First-principles data

| crystal | system | method | remark | nuclear quadrupole coupling constant C_Q of ⁷¹Ga [MHz] | η (EFG) |
|---|---|---|---|---|---|
| a-InGaZnO$_4$ (cooling rate 3 K/ps) | Ga atom (bonded to 4 O; 2.97 Å from the defect) at an O vacancy (charge 0; the missing O was bonded to 2 In and 1 Zn; nearest metals In at 1.8 Å, In at 1.9 Å, Zn at 2.0 Å, Ga at 3.0 Å and Zn at 3.4 Å) | r2SCAN meta-GGA | such values missed their lab check; a learned potential made the glass | -17.2 | 0.88 |